formula, case, functional, remark, result
a-SiO2 functionalized with OH at 4.1 groups/nm², "C atom (in a molecule with no bond to the surface; bonded to 3 H and C; one of 4 alike) of intact adsorbed Si(OEt)4, at a coverage of 0.69/nm²", PBEsol ΔSCF on r2SCAN+rVV10 geometries, "not checked against measurements; one small patch, and a learned potential made the glass; the surface is metastable, as it has a lower form", core-level C 1s binding-energy shift (relative to C bonded to 3 H and C in gaseous Si(OEt)4) -0.04 eV
amorphous InGaZnO4 with 6.9 OH per nm², "C atom (bonded to 2 H, C and Al; one of 3 alike) of intact adsorbed AlEt3, coverage 0.86 per nm²", HSE06 ΔSCF on r2SCAN+rVV10 geometries, "not checked against measurements; one small patch, and a learned potential made the glass; the surface is metastable, as it has a lower form; at best metastable, as a reacted form is lower", "C 1s core-level shift vs. C bonded to 2 H, C and Al in gas-phase Al(C2H5)3 -1.48 eV"
"Si(100)-(2×1), with one OH and one H on each dimer, and every OH on the same side of the row", "C atom (in C3H7O; bonded to 3 H and C; one of 2 alike) of reacted acetone (turned into C3H7O (with H from the slab, on Si)), coverage 0.85 per nm²", PBEsol ΔSCF on r2SCAN+rVV10 geometries, not checked against measurements; other products may be lower, core-level C 1s binding-energy shift (relative to C bonded to 3 H and C in gaseous acetone) -2.08 eV
4H-SiC with SiO2 films on its polar faces, C atom (bonded to 4 Si at 1.86 to 1.90 Å; 0.7 Å into the 4H-SiC from the interface at the C face (000-1) of 4H-SiC) in a stack, HSE06 ΔSCF, atoms' shifts narrowly missed their lab check; one small model of the interface, C 1s XPS peak shift toward higher binding energy from the average position inside the 4H-SiC 0.21 eV